Computed values

- iron cobalt germanide Fe5Co4Ge [Cmmm], pair: Co Fe: PET-OMATPES scaled to r²SCAN, in a cluster expansion on structures that the potential relaxed and DFT didn't (remark: or higher) temperature of full disorder by a learned potential's cluster expansion, scaled to DFT 4000 K